Computed values

crystal & space group & system & method & density of states within about 0.2 eV of the Fermi level [states/eV per atom] \\
\hline
WPt5 & Cmmm & (100) surface, 3.9 Å film & DFT-r2SCAN & 0.829 \\
HfZrCSb & P$\bar{3}$m1 & (11$\bar{2}$0) surface plane, thickness t = 8.5 Å & HSE12s & 0.321 \\